DFT results

Compound & Space group & System & Functional & Remark & Result \\
\hline
Lu2Cl3I3 & P-6 & - & PET-MAD-S 1.6 (machine-learned potential) & - & lowest optical phonon frequency at Γ (imaginary shown as negative) 37.55 cm⁻¹ \\
Ge2N2O & I4/mmm & - & DFT-LDA & - & lowest optical phonon frequency at Γ (imaginary shown as negative) 36.29 cm⁻¹ \\
Sn3Ge4C & #156 & - & GFN1-xTB (tight binding) & - & lowest optical phonon frequency at Γ (imaginary shown as negative) -30.69 cm⁻¹ \\
Sc-Zr-Ti-Co compound Sc3Zr2TiCo6 & #65 & -1.2% biaxial strain in the (001) plane & r²SCAN & doubtful & lowest optical phonon frequency at Γ (imaginary shown as negative) 120.3 cm⁻¹ \\
indium aluminum phosphide InAlP2 & #115 & - & GGA-PBEsol & - & lowest optical phonon frequency at Γ (imaginary shown as negative) 59.70 cm⁻¹ \\
Ti-Cu-Zn compound TiCu2Zn & #216 & - & r²SCAN & - & lowest optical phonon frequency at Γ (imaginary shown as negative) 167.4 cm⁻¹ \\
vanadium tantalum niobium carbide VTa4NbC6 & #156 & - & PET-MAD-S 1.6 (machine-learned potential) & - & lowest optical phonon frequency at Γ (imaginary shown as negative) 68.10 cm⁻¹ \\
ZrPd3B & Pm-3m & - & HSE & - & lowest optical phonon frequency at Γ (imaginary shown as negative) -74.69 cm⁻¹ \\
Ba-Mg-Zn compound BaMg2Zn2 & #12 & - & MACE-MPA-0 (machine-learned potential) & - & lowest optical phonon frequency at Γ (imaginary shown as negative) 64.86 cm⁻¹ \\
rubidium calcium magnesium arsenide Rb2CaMgAs2 & #115 & - & PET-OMat-S (machine-learned potential) & - & lowest optical phonon frequency at Γ (imaginary shown as negative) 58.65 cm⁻¹; orientation-averaged phonon thermal conductivity at room temperature 1.157 W/m·K; in-plane (⊥ c) lattice thermal conductivity at room temperature 1.370 W/m·K; κph ∥ c at room temperature 0.733 W/m·K; mean phonon thermal conductivity κph at room temperature, excluding phonon-isotope scattering 1.166 W/m·K \\
LiO2Cl & Cmcm & at 1 GPa & HSE06+D3 & - & lowest optical phonon frequency at Γ (imaginary shown as negative) 48.89 cm⁻¹ \\
TiCu3 & Pmmn & -3% uniaxial strain along [010] & EAM (force field) & - & lowest optical phonon frequency at Γ (imaginary shown as negative) 72.26 cm⁻¹ \\
Cd2ZnSeTe2 & #119 & +2.4% shear strain between [001] and [100] & PET-OMat-S+D3(BJ) (machine-learned potential) & - & lowest optical phonon frequency at Γ (imaginary shown as negative) 36.36 cm⁻¹ \\
Pt3SeS3Te2 & #156 & +2.4% biaxial strain in the (0001) plane, other dimensions held & r2SCAN+D3(BJ) & - & lowest optical phonon frequency at Γ (imaginary shown as negative) 28.11 cm⁻¹ \\
Sr-Au-Zn compound SrAuZn3 & #107 & - & GGA-PBEsol & - & lowest optical phonon frequency at Γ (imaginary shown as negative) 64.40 cm⁻¹ \\
yttrium scandium indium nitride Y3Sc2InN6 & #123 & - & PET-MAD-S 1.6 (machine-learned potential) & - & lowest optical phonon frequency at Γ (imaginary shown as negative) 89.19 cm⁻¹ \\
cobalt gallium germanide Co2GaGe2 & #164 & - & HSE & - & lowest optical phonon frequency at Γ (imaginary shown as negative) 131.1 cm⁻¹ \\
Zn3CdBi2P2N8 & #1 & - & r²SCAN & - & lowest optical phonon frequency at Γ (imaginary shown as negative) 76.72 cm⁻¹ \\
cadmium selenide CdSe & #225 & -2.4% biaxial strain in the (110) plane & HSE & - & lowest optical phonon frequency at Γ (imaginary shown as negative) 78.43 cm⁻¹ \\
strontium scandium oxide Sr2Sc2O5 & #12 & - & GGA-PBEsol & - & lowest optical phonon frequency at Γ (imaginary shown as negative) 100.6 cm⁻¹ \\
manganese zinc carbide Mn3ZnC & #221 & - & r²SCAN & - & lowest optical phonon frequency at Γ (imaginary shown as negative) 154.9 cm⁻¹ \\
L12 CrNi3 & #221 & - & MEAM (force field) & - & lowest optical phonon frequency at Γ (imaginary shown as negative) 190.8 cm⁻¹ \\
lithium aluminum iridium oxide Li2AlIrO4 & #10 & - & r²SCAN & - & lowest optical phonon frequency at Γ (imaginary shown as negative) 130.9 cm⁻¹; mean electronic dielectric constant ε∞ 4.147; static refractive index n(0) averaged over directions 2.037 \\
B5N2As3 & #160 & - & GGA-PBEsol & - & lowest optical phonon frequency at Γ (imaginary shown as negative) 93.64 cm⁻¹ \\
Sr-Ag-Ga compound SrAg2Ga & #166 & - & HISS & - & lowest optical phonon frequency at Γ (imaginary shown as negative) 46.55 cm⁻¹ \\
SiSSe & #65 & - & r2SCAN+D3(BJ) & - & lowest optical phonon frequency at Γ (imaginary shown as negative) 39.11 cm⁻¹ \\
MAX-phase Ta2GaC & - & +2.4% uniaxial strain along [1-100], other dimensions held & GGA-PBEsol & - & lowest optical phonon frequency at Γ (imaginary shown as negative) 60.88 cm⁻¹ \\
Mn2CoZn & P4mm & - & HSE & - & lowest optical phonon frequency at Γ (imaginary shown as negative) 144.1 cm⁻¹ \\
Ag2InSnSb2 & R3m & -2.25% uniaxial strain along [0001], other dimensions held & r²SCAN & - & lowest optical phonon frequency at Γ (imaginary shown as negative) 33.28 cm⁻¹ \\
zirconium ruthenium carbide ZrRu3C & #221 & - & optB86b-vdW & - & lowest optical phonon frequency at Γ (imaginary shown as negative) 160.6 cm⁻¹ \\
KRbLaYTe4 & #10 & +0.8% biaxial strain in the (001) plane & HSE & - & lowest optical phonon frequency at Γ (imaginary shown as negative) 47.28 cm⁻¹ \\
Ca-Au-Bi compound Ca2AuBi & #225 & - & PET-OMat-S (machine-learned potential) & - & lowest optical phonon frequency at Γ (imaginary shown as negative) 39.88 cm⁻¹ \\